First-principles data

Task: estimate the r2SCAN+U+rVV10 result for C10H18MnN4O10 in C2/m.
Answer: electric field gradient Vzz at Mn -0.97 ×10²¹ V/m², asymmetry parameter of the electric field gradient at Mn 0.50, modulus of the manganese nuclear quadrupole coupling e²Qq/h 7.75 MHz and highest nuclear quadrupole resonance frequency of manganese 2.23 MHz

Q: What does r2SCAN+rVV10 give for Co2PdSn4Se12 in C2/m?
A: The energy above the convex hull is 118 meV per atom, the cohesion energy is 3.50 eV per atom, the ρ is 5.88 g/cm³ and the ΔHf (incl. SOC) is -0.301 eV per atom.

Task: estimate the r²SCAN result for Sr2HfPt4Ga3 in P-4m2.
Answer: Sr 4d partial density of states at the Fermi level per eV per Sr atom 0.49, Hf 5d partial density of states at the Fermi level per eV per Hf atom 1.12, Pt 5d partial density of states at the Fermi level per eV per Pt atom 0.46, Ga 4s partial density of states at the Fermi level per eV per Ga atom 0.045 and Ga 4p partial density of states at the Fermi level per eV per Ga atom 0.60

Task: estimate the r2SCAN+rVV10 result for Cs3UNp2Se6 in C2/m.
Answer: magnitude of the spin contribution to the uranium magnetic moment in the presence of SOC 2.53 μ_B, magnitude of the spin contribution to the neptunium magnetic moment in the presence of SOC 3.61 μ_B and net μ_spin (SOC) 10.65 μB per formula unit